{"compound": "INT2 for Si–Ge bond cleavage in SiH2(GeH3)-GeH3 (SiGe cluster model) by aqueous HF2⁻", "system": "4 further explicit waters, etchant at 1 mol/L, associative path; at this point: with the bond broken and a new group on the center", "method": "B3LYP-D4/C-PCM", "Si-Ge distance (bond to the leaving group) [Å]": 3.552, "Si-F distance (new bond) [Å]": 1.679, "angle between the new bond and the bond to the leaving group [degrees]": 161}
{"compound": "intermediate in the aqueous oxidation of the Si-Ge bond of Si(OH)3-GeH3 (a cluster model of SiGe) by H2O2 with HCl", "system": "3 further explicit waters, etchant at 1 mol/L, its parts already together, multistep oxidation; at this point: adduct", "method": "B3LYP-D4/C-PCM", "Si-Ge distance (bond to the leaving group) [Å]": 2.402}